Calculations on AgSbTe (space group C2/m, monoclinic) with r²SCAN+rVV10 yield an incompressibility of 25 GPa.